trigonal MgBr2 (0001)/rhombohedral MgAl2Se4 (0001) stack, lattice match 2
functional: r2SCAN+rVV10
ideal work of separation: 0.169 J/m^2
shortest interatomic distance across the interface: 3.67 Å
dipole-induced potential shift at the interface: -0.0315 eV

cubic LiBr (100)/defect chalcopyrite ZnAl2Se4 (100) stack
functional: r2SCAN+rVV10
ideal work of separation: 0.167 J/m^2
shortest interatomic distance across the interface: 2.84 Å
dipole-induced potential shift at the interface: 0.287 eV

hexagonal AlN (10-10)/wurtzite-stannite Cu2ZnSiS4 (110) stack
functional: r2SCAN+rVV10
ideal work of separation: 0.954 J/m^2
shortest interatomic distance across the interface: 1.98 Å
dipole-induced potential shift at the interface: -0.740 eV

rhombohedral CaSnF6 (01-12)/α-BiTaO4 (010) stack
functional: r2SCAN+rVV10
ideal work of separation: 0.232 J/m^2
shortest interatomic distance across the interface: 2.88 Å
dipole-induced potential shift at the interface: 0.0932 eV

cubic TaIr3 (111)/tetragonal NbPd3 (112) stack, lattice match 2
functional: r2SCAN+rVV10
ideal work of separation: 5.22 J/m^2
shortest interatomic distance across the interface: 2.66 Å
junction contact potential: 0.440 eV

Pm-3m Cu3Au(100) on F-43m ZnS(100), fit 2
functional: r2SCAN+rVV10
remark: this method failed a lab check: work of separation
ideal work of separation: 1.81 J/m^2

rhombohedral RbYS2 (11-20)/tetragonal Bi2O2Se (101) stack
functional: r2SCAN+rVV10
ideal work of separation: 0.723 J/m^2
shortest interatomic distance across the interface: 2.23 Å
dipole-induced potential shift at the interface: 0.444 eV

P63mc AlN(11-20) on P-3m1 SrMg2N2(10-11), fit 3
functional: r2SCAN+rVV10
ideal work of separation: 1.67 J/m^2
shortest interatomic distance across the interface: 1.84 Å
dipole-induced potential shift at the interface: 1.93 eV

trigonal SnS2 (0001)/rhombohedral SbI3 (0001) stack
functional: r2SCAN+rVV10
ideal work of separation: 0.201 J/m^2
shortest interatomic distance across the interface: 3.66 Å
dipole-induced potential shift at the interface: 0.0246 eV

hexagonal CdS (11-20)/tetragonal CuBSe2 (110) stack
functional: r2SCAN+rVV10
ideal work of separation: 0.273 J/m^2
shortest interatomic distance across the interface: 1.89 Å
dipole-induced potential shift at the interface: 0.0904 eV

cubic InAs (110)/cubic PbS (100) stack, lattice match 2
functional: r2SCAN+rVV10
ideal work of separation: 0.559 J/m^2
shortest interatomic distance across the interface: 2.61 Å
dipole-induced potential shift at the interface: 0.910 eV

orthorhombic NbB (010)/cubic BN (110) stack, lattice match 2
functional: r2SCAN+rVV10
remark: this method failed a lab check: work of separation
ideal work of separation: 2.87 J/m^2